DFT results

Calculations on a (10-12)-oriented surface of nickeline (nickel arsenide) (P63/mmc) (non-spin-polarized) with r2SCAN+rVV10 yield a work function of 5.10 eV.

With DFT-r2SCAN, we obtain for the (114) CaAl2Si2 surface (I4/mmm) a work function of 3.52 eV.

Calculations on the (01-11) Ag3In2 surface (P-3m1) with DFT-r2SCAN yield a work function of 4.22 eV.

Calculations on the (112) ThNbGe2 surface (Pnma) with r2SCAN+rVV10 yield a work function of 4.07 eV.

With DFT (LDA), we obtain for the (101) Pt5Be4Cd surface (P4/mmm) a work function of 4.85 eV.

Calculations on the (321) tetragonal pentavanadium trisilicide surface with DFT-r2SCAN yield a work function of 4.22 eV.

Calculations on the (110) surface of Sr (Fm-3m) with DFT-r2SCAN yield a work function of 2.59 eV. Measurements on Sr (Fm-3m) find a work function of 2.7 eV (approximate value, photoelectric).

With DFT-r2SCAN, we obtain for the (101) LaPdAg2 surface (I4/mmm) a work function of 2.54 eV.

Calculations on the (001) W5Si3-type Cr5Si3 surface with DFT-r2SCAN yield a work function of 4.19 eV.

With r2SCAN+rVV10, we obtain for the (0001) Co2PtTe6 surface (P-31m) (non-spin-polarized) a work function of 5.05 eV.

Calculations on the (10-11) surface of CeRu3B2 (P6/mmm) with DFT-r2SCAN yield a work function of 3.87 eV.

With r2SCAN+rVV10, we obtain for the (104) Ta5W3 surface (P4/mmm) a work function of 4.98 eV.

Calculations on the (041) Cu6Al5 surface (Cmmm) with DFT-r2SCAN yield a work function of 4.30 eV.

Calculations on the (301) surface of Fe8Al (I4/mmm) with DFT-r2SCAN yield a work function of 4.78 eV.

Calculations on the (210) TiTaTc2 surface (Fm-3m) with DFT-r2SCAN yield a work function of 4.01 eV.

Calculations on the (001) ZrTi2Ge surface (P42/n) with DFT-r2SCAN yield a work function of 3.77 eV.